Cs2Hg2Se3 (space group C2/m, no. 12) was studied in r2SCAN, where its theoretical minimum direct energy gap equals 0.585 eV. Within HSE06, CsCl-type TiPd (at 7.5 GPa) is found to have a theoretical band gap of 0.0 eV. Within LDA (VWN), Li7Cu (space group Fm-3m) is found to have a DOS near EF (about ±0.2 eV) of 0.443 states/eV per atom. Within HSE06, Ba2BiBr (space group R-3m, no. 166) (-1% biaxial strain in the (0001) plane) is found to have a theoretical minimum direct energy gap of 1.537 eV, a ΔE vs. the undeformed cell of 0.748 meV/atom and an average in-plane normal stress (+ tensile, − compressive) of -0.426 GPa. Within SevenNet-0 (machine-learned potential), Sr6SnO8 (space group Fm-3m, no. 225) (remark: without LO-TO splitting) is found to have an ω_max(Γ) of 471 cm⁻¹. Ta2Ga (space group I4/mmm) (on the lattice of Ta2Cd) was studied in vdW-DF, where its DOS near EF (about ±0.2 eV) equals 0.892 states/eV per atom and its mean Fermi velocity ⟨vF⟩ equals 3.491 10⁵ m/s. AuNaS (space group Cmcm) was studied in PET-OMAD-S (machine-learned potential), where its lowest q = 0 optical phonon frequency ν_opt (minus sign if imaginary) equals 31.64 cm⁻¹. Co2HfGe2 (space group I4/mmm, no. 139) was studied in MS2 (remark: doubtful: it includes the strain energy of another functional's geometry), where its E_f equals -0.5 eV atom⁻¹. Within LDA, Nb2Ru5Al (space group Pmmm) is found to have a DOS near EF (about ±0.2 eV) of 0.889 states/eV per atom. Within r2SCAN, MgZnGaAl2 (space group I4mm, no. 107) is found to have an a-axis length of 3.986 Å, a c-axis lattice parameter of 11.31 Å, a volumetric mass density of 3.942 g/cc and a mean NN distance of 2.583 Å. MoPt2Se3Te3 (space group P3m1, no. 156) was studied in PBEsol+DMFT, where its maximum dynamically screened moment of a d shell in the paramagnetic state equals 0.449 μB, its largest instantaneous d-shell moment m_inst equals 1.939 μB and its quasiparticle mass enhancement 1/Z equals 1.212. ErPdO2 (space group R-3m, no. 166) was studied in SevenNet-0 (machine-learned potential), where its G_VRH equals 26.24 GPa, its E_VRH equals 73.25 GPa, its elastic modulus C11 equals 146.2 GPa, its elastic modulus C12 equals 73.17 GPa, its elastic modulus C13 equals 102.3 GPa and its elastic modulus C33 equals 274.7 GPa.